DFT results

SmCoIn5 in P4/mmm; DFT (PBEsol) (remark: not the ground state); cell parameter a: 4.544 Å; length of lattice vector c: 7.454 Å
RuAgCu2, thin film exposing the (11-20) face, around 8 Å in thickness; DFT (r2SCAN); net magnetic moment μ: 0.20 μB per atom